First-principles data

With MACE-MPA-0 (machine-learned potential), we obtain for hafnium titanium nitride (Hf3Ti4N7) [R3m, rhombohedral] a compression modulus of 262 GPa.